1T-zirconium ditelluride, Ir dopant on a Zr site, 1 of 9 replaced | DFT-LDA | near-Fermi-level density of states (DOS, window half-width ≈ 0.4 eV) 0.316 states/eV per atom
Ti6GaSi (P-6m2), neutral Ti vacancy (site 2 of 2), 24-atom cell | DFT (PBEsol) | near-Fermi-level density of states (DOS, window half-width ≈ 0.4 eV) 1.074 states/eV per atom
Ta2Mo3S5Se5 (P1), Cr substituting for Mo (next to 4 S and 2 Se), 1 in 6 | vdW-DF2 | near-Fermi-level density of states (DOS, window half-width ≈ 0.4 eV) 0.428 states/eV per atom
TaV2Ru (F-43m), neutral missing vanadium atom (next to 4 Ru and 4 V), supercell size: 32 atoms | HISS | near-Fermi-level density of states (DOS, window half-width ≈ 0.4 eV) 0.566 states/eV per atom
SrMg11Pt (P-1), neutral antisite Sr on the Mg sublattice (next to 8 Mg and 2 Pt), supercell size: 26 atoms | hybrid DFT (HSE06) | near-Fermi-level density of states (DOS, window half-width ≈ 0.4 eV) 0.423 states/eV per atom
Nb2Cr3Si (P6_3/mmc) | DFT (PBEsol) | near-Fermi-level density of states (DOS, window half-width ≈ 0.4 eV) 0.611 states/eV per atom | VRH shear modulus G 123.7 GPa | Young's modulus (Voigt–Reuss–Hill average) 316.9 GPa | elastic stiffness constant C11 403.9 GPa | elastic stiffness constant C12 170.5 GPa | elastic stiffness constant C13 148.1 GPa
W3ReSSe7 (P1), Mo dopant on a W site (next to 2 S and 4 Se), 1 of 6 replaced | rVV10 (remark: doubtful: the cells may differ in a second way, such as a distortion that only some of them made, so their differences needn't come from the stated change) | near-Fermi-level density of states (DOS, window half-width ≈ 0.4 eV) 0.207 states/eV per atom
MoWNi6Ga4 (I4/mmm) | TM | near-Fermi-level density of states (DOS, window half-width ≈ 0.4 eV) 0.674 states/eV per atom